DFT results

TiVO$_{4}$, (010)-oriented film, about 8 Å thick ({100} on the underlying tetragonal axes), with S for the outermost O / r2SCAN / magnetization M: 0.2 μB per atom
U$_{2}$SbN$_{2}$ (I4/mmm) / r2SCAN / magnetization M: 0.6 μB per atom
RbRuF6 (R-3m) / r²SCAN+D3(BJ)-ATM / magnetization M: 0.4 μB per atom
Fe$_{3}$Pt$_{2}$Pd (P2/m), (001) slab, 6.5 Å film / PBEsol+SOC / magnetization M: 1.7 μB per atom